Computed values

We ran r²SCAN on NiSi3P4 in I-42m (under 2 GPa) and found that its lowest optical phonon at the zone centre (negative if imaginary) is 146.6 cm⁻¹. We ran GGA-PBE on ordered Sn0.5Ge0.25Si0.25O2 in Pmmm and found that its volume is 11 Å³ per atom. When Ag2CuGa intermetallic in P4/mmm (under 16 GPa) is calculated with GGA-PBEsol, the density of states within about 0.2 eV of the Fermi level is 0.281 states/eV per atom. When Sr2Fe2O5 in Ima2 (no spin) is calculated with r²SCAN, the density of states within about 0.4 eV of the Fermi level is 0.869 states/eV per atom.